rhombohedral BiAlO3 (R3c, No. 161), Cu atom occupying a Bi lattice site, 1 in 8 by TM -> total spin magnetic moment of the cell 2 Bohr magnetons, highest spin magnetic moment among all atomic sites 0.787 Bohr magnetons